Computed values

We ran LAK on r2SCAN geometries on an O atom (bonded to 2 Ga and 1 Zn at 1.85 to 1.90 Å) in amorphous In-Ga-Zn-O (In:Ga:Zn = 1:1:2) (quenched sample no. 7, free of defects) (remark: such values missed their lab check; a learned potential made the glass) and found that its ¹⁷O quadrupole coupling constant (C_Q) is 5.02 MHz.
We ran r2SCAN meta-GGA on an O atom (bonded to 3 In and 1 Ga; 3.48 Å from the defect) at interstitial H (charge -1; as a hydroxyl; nearest metals Ga at 2.4 Å, Zn at 2.5 Å, In at 2.6 Å, In at 2.8 Å and In at 2.9 Å) in amorphous In-Ga-Zn oxide (In:Ga:Zn = 3:1:1) (remark: such values missed their lab check; a learned potential made the glass; it may ionize in a larger cell; metals trap two of the electrons, and in HSE06 such forms are almost never as stable as charge +1; includes a lasting rearrangement of the glass; the sign means little, as η is near 1) and found that its ¹⁷O quadrupole coupling constant (C_Q) is -1.57 MHz and its ηQ is 0.94.
When an O atom (bonded to 4 Zn; 2.88 Å from the defect) at an O vacancy holding one H (charge +1; as H on metal; the missing O was bonded to 1 In, 1 Ga and 2 Zn; nearest metals Zn at 1.8 Å, Zn at 1.9 Å, In at 2.2 Å, Ga at 2.3 Å and Zn at 3.4 Å) in amorphous In-Ga-Zn-O (In:Ga:Zn = 2:1:3) is calculated with r2SCAN meta-GGA (remark: such values missed their lab check; a learned potential made the glass), the ¹⁷O quadrupole coupling constant (C_Q) is -2.58 MHz and the ηQ is 0.52.
We ran r2SCAN meta-GGA on an O atom (bonded to 2 In and 1 Zn; 3.29 Å from the defect) at an O vacancy (charge 0; the missing O was bonded to 1 In and 2 Ga; nearest metals Ga at 1.6 Å, In at 1.9 Å, Ga at 2.4 Å, Zn at 2.8 Å and In at 3.6 Å) in amorphous In-Ga-Zn-O (In:Ga:Zn = 1:2:1) (remark: such values missed their lab check; a learned potential made the glass) and found that its ¹⁷O quadrupole coupling constant (C_Q) is 5.36 MHz and its ηQ is 0.47.
We ran LAK on r2SCAN geometries on an O atom (bonded to 2 In and 2 Zn; 2.23 Å from the defect) at an O vacancy (charge +2; the missing O was bonded to 5 Zn; nearest metals Zn at 2.0 Å, Zn at 2.1 Å, Zn at 2.1 Å, Zn at 2.5 Å and Zn at 2.5 Å) in a-InZnO (In:Zn = 1:2) (remark: such values missed their lab check; a learned potential made the glass; includes a lasting rearrangement of the glass) and found that its ¹⁷O quadrupole coupling constant (C_Q) is 2.27 MHz.
When an O atom (bonded to 3 Ga; to 2 Ga and 1 Zn without the defect; 3.12 Å from the defect) at an O vacancy (charge +2; the missing O was bonded to 2 Ga and 1 Zn; nearest metals Ga at 2.3 Å, Ga at 2.5 Å, Ga at 2.6 Å, Zn at 3.1 Å and Ga at 3.4 Å) in a-GaZnO (Ga:Zn = 2:1) is calculated with HSE06 on r2SCAN geometries (remark: such values missed their lab check; a learned potential made the glass), the ¹⁷O quadrupole coupling constant (C_Q) is 4.04 MHz.
We ran LAK on r2SCAN geometries on an O atom (bonded to 4 Ga; 3.84 Å from the defect) at an O vacancy (charge +2; the missing O was bonded to 3 Ga; nearest metals Ga at 1.6 Å, Ga at 2.1 Å, Ga at 2.2 Å, Ga at 3.1 Å and Ga at 3.3 Å) in Ga2O3 in the amorphous state (remark: such values missed their lab check; a learned potential made the glass; includes a lasting rearrangement of the glass; the sign means little, as η is near 1) and found that its ¹⁷O quadrupole coupling constant (C_Q) is -3.06 MHz.
When an O atom (bonded to 1 In, 1 Ga and 1 Zn; to 1 In, 1 Ga and 2 Zn without the defect; 1.49 Å from the defect) at an O vacancy with one H 4.3 Å away (charge +1; as H on metal; the missing O was bonded to 2 In and 1 Ga; the metals nearest to the vacant site are Ga at 1.9 Å, In at 2.4 Å, In at 2.9 Å, Zn at 3.3 Å and Zn at 4.0 Å) in underdense amorphous InGaZnO4 of density 4.75 g/cm³ is calculated with HSE06 on r2SCAN geometries (remark: such values missed their lab check; a learned potential made the glass), the ¹⁷O quadrupole coupling constant (C_Q) is 5.03 MHz.
We ran HSE06 on r2SCAN geometries on an O atom (bonded to 3 Ga; 3.19 Å from the defect) at an O vacancy (charge +2; the missing O was bonded to 3 Ga; nearest metals Ga at 1.9 Å, Ga at 1.9 Å, Ga at 2.0 Å, Ga at 3.5 Å and Ga at 3.6 Å) in a-InGaO (In:Ga = 1:5) (remark: such values missed their lab check; a learned potential made the glass) and found that its ¹⁷O quadrupole coupling constant (C_Q) is 6.92 MHz.
When an O atom (bonded to 1 Ga and 3 Zn at 1.86 to 2.07 Å) in amorphous In-Ga-Zn oxide (In:Ga:Zn = 1:3:6) (defect-free, quenched sample 6) is calculated with r2SCAN with semicore states (remark: such values missed their lab check; a learned potential made the glass), the ¹⁷O quadrupole coupling constant (C_Q) is -2.21 MHz.
When an O atom (bonded to 4 In; 2.88 Å from the defect) at an O vacancy holding two H (charge +2; as one H on metal and a hydroxyl; the missing O was bonded to 3 In; nearest metals In at 2.1 Å, In at 2.1 Å, In at 2.2 Å, In at 3.0 Å and In at 3.5 Å) in amorphous In-Ga-Zn-O (In:Ga:Zn = 4:1:1) is calculated with LAK on r2SCAN geometries (remark: such values missed their lab check; a learned potential made the glass; the structure isn't a minimum in HSE06), the ¹⁷O quadrupole coupling constant (C_Q) is 1.87 MHz.
We ran HSE06 on r2SCAN geometries on an O atom (of a hydroxyl; neighbours Ga at 1.87 Å (which has 5 O), Ga at 2.03 Å (4 O); H at 0.970 Å; 0.97 Å from the defect) at interstitial H (charge -1; as a hydroxyl; nearest metals Ga at 2.4 Å, Ga at 2.6 Å, Ga at 2.7 Å, Zn at 3.0 Å and Ga at 3.2 Å) in a-GaZnO (Ga:Zn = 5:1) (remark: such values missed their lab check; a learned potential made the glass; metals trap two of the electrons) and found that its ¹⁷O quadrupole coupling constant (C_Q) is -6.73 MHz and its ηQ is 0.85.
When an O atom (bonded to 3 In; 2.74 Å from the defect) at an O vacancy with one H 2.5 Å away (charge -1; as H on metal; the missing O was bonded to 4 In; the metals nearest to the vacant site are In at 1.6 Å, In at 1.9 Å, In at 2.4 Å, In at 2.6 Å and Zn at 3.6 Å) in a-InZnO (In:Zn = 2:1) is calculated with LAK on r2SCAN geometries (remark: such values missed their lab check; a learned potential made the glass; it may ionize in a larger cell; metals trap two of the electrons, and in HSE06 such forms are almost never as stable as charge +1; the sign means little, as η is near 1), the ¹⁷O quadrupole coupling constant (C_Q) is -3.73 MHz.
We ran HSE06 on r2SCAN geometries on an O atom (bonded to 1 In and 3 Zn; 3.43 Å from the defect) at an O vacancy holding one H (charge -1; as H on metal; the missing O was bonded to 1 Ga and 2 Zn; nearest metals Ga at 1.6 Å, Zn at 1.7 Å, Zn at 2.3 Å, Zn at 3.1 Å and Zn at 3.2 Å) in amorphous In-Ga-Zn-O (In:Ga:Zn = 1:1:4) (remark: such values missed their lab check; a learned potential made the glass; metals trap two of the electrons, and in HSE06 such forms are almost never as stable as charge +1) and found that its ¹⁷O quadrupole coupling constant (C_Q) is 3.95 MHz.
We ran HSE06 on r2SCAN geometries on an O atom (bonded to 3 In and 1 Ga; 3.52 Å from the defect) at an O vacancy (charge +2; the missing O was bonded to 3 In; nearest metals In at 2.4 Å, In at 2.6 Å, In at 2.8 Å, In at 2.8 Å and Ga at 2.9 Å) in a-InGaO (In:Ga = 3:1) (remark: such values missed their lab check; a learned potential made the glass) and found that its ¹⁷O quadrupole coupling constant (C_Q) is 2.37 MHz.
We ran r2SCAN meta-GGA on an O atom (bonded to 2 In and 2 Zn; 3.57 Å from the defect) at an O vacancy with one H 2.8 Å away (charge -1; as H on metal; the missing O was bonded to 2 In, 1 Ga and 1 Zn; the metals nearest to the vacant site are In at 1.5 Å, In at 2.1 Å, Zn at 2.2 Å, Ga at 2.2 Å and Ga at 3.4 Å) in amorphous In-Ga-Zn-O (In:Ga:Zn = 3:1:2) (remark: such values missed their lab check; a learned potential made the glass; metals trap two of the electrons, and in HSE06 such forms are almost never as stable as charge +1) and found that its ¹⁷O quadrupole coupling constant (C_Q) is -3.01 MHz and its ηQ is 0.71.